Simulation summary

Compound  Symmetry  System  Functional  Remark  Calculated band gap [eV]  lab value
ordered SnGe1.5Si0.5N4  Cm  +0.5% biaxial strain in the (001) plane  HSE06@PBE  -  2.28  -
Y2Mn2AlSb  Amm2  -  LDA (VWN)  -  0.00  -
olivine LiFePO4  -  -  HSE06  not the ground state  4.15  -
ordered AlAs0.5Sb0.5  P4/mmm  at 1 GPa  TPSS  -  0.00  -
bismuth iron aluminum oxide (BiFe2AlO6)  R3  -  AM05  -  0.44  -
magnesium rhenium nitride (Mg4ReN4)  P-43m  +3% biaxial strain in the (001) plane, other dimensions held  PBEsol  -  0.00  -
Ga2AlP2As  P3m1  -  HSE06@PBE  -  2.16  -
Ni-In-Sn compound Ni5In4Sn  Cm  -  r2SCAN  -  0.00  -
Nb2CN  Imm2  +1.5% biaxial strain in the (010) plane  r2SCAN  -  0.00  -
C  Fd-3m  -2% biaxial strain in the (001) plane  PBE+D3(BJ)  -  3.96  unstrained C (diamond, Fd-3m): band gap 5.45 eV (298 K)
ordered Hf0.5Ti0.5Se2  Pc  -  LAK  -  0.63  -
ScInN2  Pm  -  r²SCANh  -  2.62  -